1. low-density a-InGaZnO4 (ρ = 5.24 g/cm³), O atom (neighbours Zn at 1.99 Å (which has 4 O), Zn at 2.08 Å (4 O), In at 2.10 Å (5 O), In at 2.19 Å (6 O)), defect-free, melt-quenched sample 6, broadened by 1 eV, energy scale aligned to the experimental peak of ZnO: LAK with a full core hole on r²SCAN geometries (remark: not checked against measurements; a learned potential made the glass) O K-edge XAS peak cross-section (1st of 2 peaks) 1.15 Mb, O K-edge XAS peak cross-section (peak 2 of 2) 0.67 Mb